DFT (LDA) predicts that zinc-blende BeSe [F-43m] has a ν (Hill average) of 0.225, a polycrystalline longitudinal sound velocity of 5.988 km s⁻¹, a vt (polycrystal) of 3.566 km s⁻¹ and a Debye temperature from elastic constants of 462.2 K.